Computed values

When CaPtSi (P2<sub>1</sub>3, cubic) is calculated with r²SCAN, the superconducting temperature at other mu star (0.10) is 0.00 K and the superconducting temperature at other mu star (0.16) is 0.00 K.
We ran r²SCAN on Y<sub>4</sub>PdGa<sub>12</sub> (Im-3m, cubic) and found that its superconducting temperature at other mu star (0.10) is 0.00 K and its superconducting temperature at other mu star (0.16) is 0.00 K.
When Ta<sub>4</sub>Nb<sub>4</sub>Ru (I4/mmm, tetragonal) is calculated with PBEsol + SOC, the superconducting temperature at other mu star (0.10) is 4.2 K and the superconducting temperature at other mu star (0.16) is 1.8 K.
We ran PBEsol + SOC on Hf4AlAs (I422) and found that its superconducting temperature at other mu star (0.10) is 0.00 K and its superconducting temperature at other mu star (0.16) is 0.00 K.
We ran PBEsol + SOC on BaRh<sub>2</sub>Sn<sub>2</sub> (I4/mmm, tetragonal) and found that its superconducting temperature at other mu star (0.10) is 0.00 K and its superconducting temperature at other mu star (0.16) is 0.00 K.
We ran r²SCAN on LaMgZn<sub>2</sub>In (I-4m2, tetragonal) and found that its superconducting temperature at other mu star (0.10) is 0.28 K and its superconducting temperature at other mu star (0.16) is 0.00 K.
When CoGa<sub>3</sub> (P4<sub>2</sub>/mnm, tetragonal) is calculated with r²SCAN, the superconducting temperature at other mu star (0.10) is 0.65 K and the superconducting temperature at other mu star (0.16) is 0.12 K.
When SrPdIn<sub>2</sub> (Cmcm, orthorhombic) is calculated with r²SCAN, the superconducting temperature at other mu star (0.10) is 0.23 K and the superconducting temperature at other mu star (0.16) is 0.00 K.
We ran r²SCAN on Ba<sub>2</sub>PdPtIn<sub>4</sub> (Amm2, orthorhombic) and found that its superconducting temperature at other mu star (0.10) is 0.19 K and its superconducting temperature at other mu star (0.16) is 0.00 K.
When Ti<sub>6</sub>Si<sub>2</sub>B (P-62m, hexagonal) is calculated with r²SCAN, the superconducting temperature at other mu star (0.10) is 0.00 K and the superconducting temperature at other mu star (0.16) is 0.00 K.
When L12 TiPt<sub>3</sub> is calculated with PBEsol + SOC, the superconducting temperature at other mu star (0.10) is 0.00 K and the superconducting temperature at other mu star (0.16) is 0.00 K.
When lanthanum ditelluride (Pma2, orthorhombic) is calculated with PBEsol + SOC, the superconducting temperature at other mu star (0.10) is 1.4 K and the superconducting temperature at other mu star (0.16) is 0.60 K.
When Y2RuAl4Ge2 (I4/mmm) is calculated with r²SCAN, the superconducting temperature at other mu star (0.10) is 0.91 K and the superconducting temperature at other mu star (0.16) is 0.12 K.
When Mg<sub>4</sub>AuIn<sub>2</sub> (I4/mmm, tetragonal) is calculated with r²SCAN, the superconducting temperature at other mu star (0.10) is 0.16 K and the superconducting temperature at other mu star (0.16) is 0.00 K.
When LaIrIn<sub>5</sub> (P4/mmm, tetragonal) is calculated with PBEsol + SOC, the superconducting temperature at other mu star (0.10) is 0.00 K and the superconducting temperature at other mu star (0.16) is 0.00 K.
We ran r²SCAN on Heusler ScNi<sub>2</sub>Al and found that its superconducting temperature at other mu star (0.10) is 0.00 K and its superconducting temperature at other mu star (0.16) is 0.00 K.
When tricopper silicide (Pmmn, orthorhombic) is calculated with r²SCAN, the superconducting temperature at other mu star (0.10) is 0.00 K and the superconducting temperature at other mu star (0.16) is 0.00 K.
When BiIn<sub>3</sub>Te<sub>2</sub> (I4/mmm, tetragonal) is calculated with r²SCAN, the superconducting temperature at other mu star (0.10) is 2.1 K and the superconducting temperature at other mu star (0.16) is 0.91 K.
We ran r²SCAN on Nb<sub>6</sub>RuIn (Pm-3, cubic) and found that its superconducting temperature at other mu star (0.10) is 5.5 K and its superconducting temperature at other mu star (0.16) is 2.5 K.
We ran PBEsol + SOC on MoPt (Pmma) and found that its superconducting temperature at other mu star (0.10) is 2.4 K and its superconducting temperature at other mu star (0.16) is 0.67 K.
When Mg<sub>3</sub>RhAu<sub>2</sub>In<sub>3</sub> (P-62m, hexagonal) is calculated with r²SCAN, the superconducting temperature at other mu star (0.10) is 0.00 K and the superconducting temperature at other mu star (0.16) is 0.00 K.
When froodite (PdBi<sub>2</sub>) is calculated with r²SCAN, the superconducting temperature at other mu star (0.10) is 1.5 K and the superconducting temperature at other mu star (0.16) is 0.60 K.
When NbCu2 (P6/mmm) is calculated with r²SCAN, the superconducting temperature at other mu star (0.10) is 0.00 K and the superconducting temperature at other mu star (0.16) is 0.00 K.
When Mg<sub>2</sub>Pt<sub>5</sub>B (I4mm, tetragonal) is calculated with r²SCAN, the superconducting temperature at other mu star (0.10) is 0.00 K and the superconducting temperature at other mu star (0.16) is 0.00 K.
When Sr<sub>10</sub>Si<sub>10</sub>O (Immm, orthorhombic) is calculated with r²SCAN, the superconducting temperature at other mu star (0.10) is 10 K and the superconducting temperature at other mu star (0.16) is 7.5 K.
We ran PBEsol + SOC on Sc2SiTe (R-3m) and found that its superconducting temperature at other mu star (0.10) is 0.00 K and its superconducting temperature at other mu star (0.16) is 0.00 K.
When Nb<sub>8</sub>Ge (Fmmm, orthorhombic) is calculated with r²SCAN, the superconducting temperature at other mu star (0.10) is 8.1 K and the superconducting temperature at other mu star (0.16) is 4.9 K.
When platinum digermanide (Pnnm, orthorhombic) is calculated with r²SCAN, the superconducting temperature at other mu star (0.10) is 1.0 K and the superconducting temperature at other mu star (0.16) is 0.23 K.
We ran r²SCAN on C15 Laves phase BaPt<sub>2</sub> and found that its superconducting temperature at other mu star (0.10) is 0.13 K and its superconducting temperature at other mu star (0.16) is 0.00 K.
When HfGeSe (P4/nmm, tetragonal) is calculated with PBEsol + SOC, the superconducting temperature at other mu star (0.10) is 0.00 K and the superconducting temperature at other mu star (0.16) is 0.00 K.
We ran PBEsol + SOC on HfTi2N3 (Immm) and found that its superconducting temperature at other mu star (0.10) is 10 K and its superconducting temperature at other mu star (0.16) is 5.1 K.
We ran PBEsol + SOC on Heusler MgNi<sub>2</sub>Sb and found that its superconducting temperature at other mu star (0.10) is 1.6 K and its superconducting temperature at other mu star (0.16) is 0.58 K.